Simulation summary

## VTa3 in Fm-3m
WC results
D(E) averaged from about 0.4 eV below to about 0.4 eV above EF: 1.407 states/eV per atom

## δ-TiH2 in Fm-3m
DFT (PBE) results
D(E) averaged from about 0.4 eV below to about 0.4 eV above EF: 0.479 states/eV per atom

## TaTi3C4 in Pm-3m
DFT (PBE) results
D(E) averaged from about 0.4 eV below to about 0.4 eV above EF: 0.238 states/eV per atom
polycrystalline shear modulus in the Voigt-Reuss-Hill approximation: 194.3 GPa
Young's modulus E in the Hill approximation: 471.6 GPa
Γ-point frequency of the computational cell's topmost phonon branch: 637.2 cm-1
ν (Hill average): 0.213
longitudinal wave speed cL in a polycrystal: 8.501 km/s

## hexagonal close-packed magnesium metal
PW91 results
D(E) averaged from about 0.4 eV below to about 0.4 eV above EF: 0.385 states/eV per atom

## PdAs2 in Pa-3
rSCAN results
D(E) averaged from about 0.4 eV below to about 0.4 eV above EF: 0.214 states/eV per atom

## Ru3SiO8 in Immm
DFT (PBEsol) results
D(E) averaged from about 0.4 eV below to about 0.4 eV above EF: 0.591 states/eV per atom
spin polarization near the Fermi level: -11.10 %
maximum local spin moment: 0.630 μB
mixing enthalpy with respect to P42/mnm SiO2 and P42/mnm RuO2: 78.40 meV per atom

## Pd3Ru in Pm-3m
rSCAN results
D(E) averaged from about 0.4 eV below to about 0.4 eV above EF: 1.432 states/eV per atom

## α-molybdenum diboride
DFT (PBEsol) results
D(E) averaged from about 0.4 eV below to about 0.4 eV above EF: 0.464 states/eV per atom
polycrystalline shear modulus in the Voigt-Reuss-Hill approximation: 174.2 GPa
Young's modulus E in the Hill approximation: 442.5 GPa
elastic stiffness coefficient c11: 626.0 GPa
elastic stiffness coefficient c12: 140.5 GPa
elastic stiffness coefficient c13: 236.6 GPa
experiment: MoB2 (phase not stated): Young's modulus 569 GPa

## ZnY in R-3m
DFT-LDA results
D(E) averaged from about 0.4 eV below to about 0.4 eV above EF: 0.921 states/eV per atom

## PdIr in P4/mmm
DFT (PBE) results
D(E) averaged from about 0.4 eV below to about 0.4 eV above EF: 1.365 states/eV per atom
mixing enthalpy (reference states: Pd and Ir, both in space group Fm-3m): 186.4 meV per atom

## Pd2SrAs2 in Fmmm
DFT (PBEsol) results
D(E) averaged from about 0.4 eV below to about 0.4 eV above EF: 0.418 states/eV per atom
polycrystalline shear modulus in the Voigt-Reuss-Hill approximation: 37.64 GPa
Young's modulus E in the Hill approximation: 99.47 GPa
ν (Hill average): 0.322
longitudinal wave speed cL in a polycrystal: 4.311 km/s
transverse sound velocity vt of the polycrystalline aggregate: 2.211 km/s

## CuLi3 in Pm-3m
AM05 results
D(E) averaged from about 0.4 eV below to about 0.4 eV above EF: 0.376 states/eV per atom